Q: What does PBEsol give for trigonal LaCoPoO6 (space group P312) (under biaxial strain of +4.5% in the (0001) plane) (remark: doubtful)?
A: The average high-frequency dielectric constant is 11.78 and the long-wavelength index of refraction (isotropic average) is 3.432.

Q: What does PBEsol give for LiYPtPb (space group F-43m) (on the lattice of LiYPtSn) (remark: doubtful)?
A: The average high-frequency dielectric constant is 23.44 and the long-wavelength index of refraction (isotropic average) is 4.841.

Task: estimate the PBEsol+U+D3(BJ)-ATM result for tetragonal SrSnO3 (space group I4/mcm).
Answer: average high-frequency dielectric constant 4.395, long-wavelength index of refraction (isotropic average) 2.096 and birefringence (ne − no) 0.021

Task: estimate the EV93 result for cubic Sr2GaPO6 (space group Fm-3m).
Answer: average high-frequency dielectric constant 4.160, long-wavelength index of refraction (isotropic average) 2.040 and birefringence (ne − no) 0.000